Simulation summary

Zn₃Nb₃N (#227); r2SCAN meta-GGA; ⟨ε_2^inter⟩ (λ = 800–2500 nm) 36.7; volume-normalized absorption cross-section of a small spherical particle in water, averaged over λ = 700–1350 nm 4.9 μm² per μm³; volume-normalized absorption cross-section of a small spherical particle in water, averaged over λ = 400–700 nm 12.6 μm² per μm³